DFT results

r²SCAN gives a (112)-oriented silver bifluoride surface in I4/mcm, No. 140 a surface formation energy of 0.31 J/m^2.
r2SCAN+rVV10 gives a (0001)-oriented Sr$_{4}$Cd$_{2}$As$_{2}$Se$_{3}$ surface in P6$_{3}$/mmc, No. 194 a surface formation energy of 0.67 J/m^2.
r²SCAN predicts that the (100) surface of Cu2PdMoTe4 in P-42m (remark: may be polar) has a surface formation energy of 0.49 J/m^2.
r²SCAN predicts that a (10$\bar{1}$1)-oriented Sr$_{2}$La$_{2}$Mg$_{2}$TaSbO$_{12}$ surface in R3, No. 146 (remark: may be polar) has a surface formation energy of 1.46 J/m^2.
r2SCAN+rVV10 predicts that a (100)-oriented LiCl·H$_{2}$O surface in Cmcm, No. 63 has a surface formation energy of 0.19 J/m^2.
r²SCAN predicts that a (10$\bar{1}$)-oriented Nd$_{5}$NSe$_{4}$ surface in C2/m, No. 12 has a surface formation energy of 0.58 J/m^2.
r²SCAN gives a (110)-oriented thorium titanate surface in C2/m, No. 12 a surface formation energy of 0.85 J/m^2.
r2SCAN+rVV10 predicts that the (120) face of indium aluminum antimonide InAl$_{3}$Sb$_{4}$ in Pmn2$_{1}$, No. 31 has a surface formation energy of 0.63 J/m^2.
r²SCAN predicts that the (101) surface of La2ZnSiN4 in I-4 (another cut) (remark: may be polar) has a surface formation energy of 1.39 J/m^2.
r²SCAN predicts that the (101) face of scandium nickel phosphide ScNiP in Pnma, No. 62 (treated as non-magnetic) has a surface formation energy of 1.67 J/m^2.
r²SCAN gives the (121) surface of Li6Cu4Be5Sn4SiS20 in I-4 (remark: may be polar) a surface formation energy of 0.55 J/m^2.
r2SCAN+rVV10 gives the (010) face of cadmium beryllium telluride CdBe$_{4}$Te$_{5}$ in Imm2, No. 44 a surface formation energy of 0.51 J/m^2.